Calculated properties

## FeRh2In (P4/mmm, tetragonal), under 12 GPa
TASK results
magnetic moment per atom: 1.14 Bohr magnetons per atom

## Ga2Al4N5As (Cm, monoclinic)
SOGGA11 results
average DOS within approximately ±0.4 eV of the Fermi level: 0.051 states/eV per atom

## BaSr2CaSe4 (P2/m), -3% uniaxial strain along [100]
hybrid DFT (HSE06) results
theoretical VBM–CBM gap: 2.82 eV

## CoPS (Pmn21, orthorhombic)
TM results
cell volume per atom: 13.2 Å³/atom

## ScInCO (R-3m, rhombohedral)
hybrid DFT (HSE06) results
theoretical VBM–CBM gap: 0.63 eV

## Sr4Te3 (R-3m, rhombohedral), uniaxial strain ε = -1% along [11-20]
DFT (PBEsol) results
E_strained − E_unstrained: 0.446 meV atom⁻¹
uniaxial stress (+ tensile, − compressive): -0.363 GPa

## MgCd2Hg2Te5 (Imm2)
hybrid DFT (HSE06) results
cell length a: 4.635 Å
lattice parameter b: 4.635 Å
c lattice constant: 32.60 Å
ρ_calc: 6.109 g/cm^3
average nearest-neighbor distance: 2.828 Å

## Ga2AlPN2 (Imm2, orthorhombic)
PET-OMAD-S (machine-learned potential) results
ΘD (elastic): 527.5 K

## AgBS2 (I-42d), -2% biaxial strain in the (001) plane
DFT-LDA results
theoretical VBM–CBM gap: 1.88 eV

## NiAgCu3 (Imm2, orthorhombic), (001) plane strained biaxially by -3%
DFT (r2SCAN) results
maximum first-shell bond length around silver: 3.040 Å

## ordered K2Te0.5Se0.5 (P4/mmm, tetragonal)
PBEsol+D3(BJ)-ATM results
K0: 18 GPa

## CaZrPd2 (P4/mmm, tetragonal)
DFT (r2SCAN) results
out-of-plane (c-axis) ρλ product: 15.46 10⁻¹⁶ Ω m²